Simulation summary

At the r²SCAN+rVV10 level, Na2SnI4 [Cmcm, orthorhombic] shows a calculated Kane energy parameter of the lowest vertical band-to-band transition of 3.46 eV.

At the r²SCAN+rVV10 level, Si2P4O3F2 [P21, monoclinic] (gap: G0W0, wavelength: 589, thickness: 500) shows a calculated Kane energy parameter of the lowest vertical band-to-band transition of 2.42 eV.

According to r2SCAN meta-GGA, Li3LaSbAs [P2/m, monoclinic] (gap: G0W0, wavelength: 1064, thickness: 500) has a calculated Kane energy parameter of the lowest vertical band-to-band transition of 0.99 eV.

According to r²SCAN+rVV10, CsInTe2 [I4/mcm, tetragonal] (gap: HSE06, wavelength: 589, thickness: 500) has a calculated Kane energy parameter of the lowest vertical band-to-band transition of 0.00 eV.

At the r²SCAN+rVV10 level, Ba2HgAs2 [Ibam] shows a calculated Kane energy parameter of the lowest vertical band-to-band transition of 0.01 eV.

According to r2SCAN meta-GGA, CdTc2O6S2 [P-3m1, trigonal] has a calculated Kane energy parameter of the lowest vertical band-to-band transition of 0.00 eV.

According to r2SCAN meta-GGA, LuYS3 [Pnma, orthorhombic] has a calculated Kane energy parameter of the lowest vertical band-to-band transition of 0.00 eV.

At the r²SCAN+rVV10 level, InGa2Al2Sb5 [R3m, rhombohedral] shows a calculated Kane energy parameter of the lowest vertical band-to-band transition of 3.32 eV and a calculated optical absorption edge minus bandgap of 0.61 eV.